Calculated properties

| Compound | Space group | Case | Functional | Total magnetic moment per cell [μB] | Maximum local spin moment [μB] |
|---|---|---|---|---|---|
| monoclinic LuScSi₂O₇ | C2, monoclinic | Cl(O) (site 3 of 4), 1 in 21 | r²SCAN+rVV10 | 1 | 0.196 |
| Rb3NbO8 | I-42m | F substituting for O (site 1 of 2), 1 in 16 | vdW-DF2 | 1 | 0.334 |